Computed values

Q: What does DFT (r2SCAN) give for GdRuB4 (space group Cmmm, No. 65)?
A: The magnetization M is 0.00 μB per atom.

Q: What does DFT (r2SCAN) give for La3Cd2Al7 (space group R-3m, No. 166)?
A: The magnetization M is 0.00 μB per atom.

Q: What does DFT (r2SCAN) give for Hf2MoGe2 (space group P4/mbm, No. 127)?
A: The magnetization M is 0.00 μB per atom.

Q: What does DFT (PBE) give for V2Pt (space group I4/mmm, No. 139)?
A: The magnetization M is 0.00 μB per atom.

Task: estimate the DFT (r2SCAN) result for LaAuPb (space group P63mc).
Answer: magnetization M 0.00 μB per atom

Q: What does DFT (PBE) give for Ta3ReB4 (space group Pmm2, No. 25)?
A: The magnetization M is 0.00 μB per atom.

Q: What does DFT (r2SCAN) give for RbPt2Ge2 (space group I4/mmm, No. 139)?
A: The magnetization M is 0.00 μB per atom.

Q: What does DFT (r2SCAN) give for NiHf2S4 (space group C2/m)?
A: The magnetization M is 0.00 μB per atom.

Q: What does DFT (PBE) give for NiS3 (space group P4/nmm, No. 129)?
A: The magnetization M is 0.00 μB per atom.

Task: estimate the DFT (r2SCAN) result for Cs2AgYCl6 (space group Fm-3m, No. 225).
Answer: magnetization M 0.00 μB per atom

Task: estimate the DFT (PBE) result for Rb2SiO3 (space group Cmcm, No. 63).
Answer: magnetization M 0.00 μB per atom

Q: What does DFT (r2SCAN) give for AgBiNi2O5 (space group Pmc2_1, No. 26)?
A: The magnetization M is 0.29 μB per atom.

Task: estimate the DFT (PBE) result for LiLaGeO4 (space group I-4).
Answer: magnetization M 0.00 μB per atom

Q: What does HSEsol give for Cs2BeAs2 (space group C2/c)?
A: The magnetization M is 0.00 μB per atom.

Q: What does DFT (PBE) give for ScTi2AlGe (space group P4/nmm, No. 129)?
A: The magnetization M is 0.00 μB per atom.

Q: What does r²SCAN+U+rVV10 give for Hg2Ni2OF6 (space group Fd-3m)?
A: The magnetization M is 0.00 μB per atom.

Q: What does DFT (r2SCAN) give for WMn2B4 (space group Immm, No. 71)?
A: The magnetization M is 0.60 μB per atom.

Q: What does r²SCAN+rVV10 give for RaTiS3 (space group Pm-3m, No. 221)?
A: The magnetization M is 0.00 μB per atom.

Q: What does r²SCAN+U give for Na3CoGeO5 (space group P2_1, No. 4)?
A: The magnetization M is 0.00 μB per atom.

Task: estimate the DFT (PBE) result for beta-MoB.
Answer: magnetization M 0.00 μB per atom

Task: estimate the DFT (r2SCAN) result for YbNi4As2 (space group P4_2/mnm, No. 136).
Answer: magnetization M 0.00 μB per atom

Q: What does DFT (PBE) give for Li3Ga (space group R-3m, No. 166)?
A: The magnetization M is 0.00 μB per atom.

Task: estimate the DFT (r2SCAN) result for Fe3Sc2Ga3Se12 (space group P63) (remark: the magnetic order is undecided).
Answer: magnetization M 0.25 μB per atom

Q: What does r²SCAN+U give for Sr2Ca2Fe4O11 (space group C2, No. 5)?
A: The magnetization M is 0.00 μB per atom.